1. B2 RuTi (110), 12.9 Å film: DFT (PBEsol) WF 4.56 eV
2. GaSc (100) in Cmcm, 7.9 Å film: hybrid DFT (HSE06) WF 3.54 eV
3. Cu2NiRh (010) in C2/m, 6.4 Å film: DFT (r2SCAN) (remark: doubtful) WF 4.50 eV
4. Au3In2Pd4 (001) in C2/m, 8.3 Å film: DFT (PBEsol) WF 4.93 eV
5. Co2Y3 (10-11) in P-3m1, 9.8 Å film: MS-B86bl WF 2.78 eV
6. Hf2Ti2C3N in R-3m, (11-20) surface, 4.7 Å film: DFT (r2SCAN) WF 3.70 eV
7. Ag3AlZn3 (0001) in P63/m, 4.4 Å film: DFT (r2SCAN) WF 4.29 eV
8. LuCu2Si2 in I4/mmm, (100) surface, 5.8 Å film: DFT (PBEsol) WF 4.41 eV